First-principles data

According to r2SCAN+SOC, neutral antisite Al on the Sn sublattice (4-fold site) in tetragonal BaAl2Sn2 (P4/nmm, #129) (30-site supercell, all Δμ = 0 relative to the elemental phases) (remark: doubtful: it includes the strain energy of another functional's geometry) has a defect formation energy of 0.42 eV.
At the HSE12 level, triclinic MgGe2I6 (P-1, #2) shows a calculated maximum bandgap in the neighbourhood of the Fermi energy of 3.205 eV and a calculated E_gap (HOMO-LUMO) of 3.205 eV.
At the SOGGA level, orthorhombic NbRhNi2 (Pmmn, #59) shows a calculated Eg of 0.00 eV.
According to r2SCAN meta-GGA, the (001) surface of NbMn4P2 (P42/mnm) (7.2 Å film) has a mean nearest-neighbour (NN) spacing of 2.227 Å, a film thickness (nucleus to nucleus) of 5.684 Å and a min. internuclear distance of 2.016 Å.
At the HSE06 hybrid DFT level, the (11-20) face of trigonal V3WAl2C2 (P3m1, #156) (5.8 Å thick) shows a calculated Eg of 0.00 eV.
At the r2SCAN meta-GGA level, a Co substitutional on Cu (5-fold site) in orthorhombic CaCu2As2 (Cmme, #67) (substituted fraction x = 1/12) shows a D(E) averaged from about 0.4 eV below to about 0.4 eV above EF of 0.318 states/eV per atom.
According to r2SCAN meta-GGA, an Al substitutional on Hg in monoclinic MgCdHgTe3 (Cm, #8) (substituted fraction x = 1/6) has an a of 15.22 Å, a b of 4.683 Å, a unit-cell edge length c of 6.467 Å, an average distance from the dopant site to its 4 nearest neighbors of 2.658 Å and a change in average atomic volume of -0.131 %.
At the r2SCAN meta-GGA level, tetragonal Sc2ZrPd (P4/mmm, #123) shows an a of 3.317 Å and a unit-cell edge length c of 7.543 Å.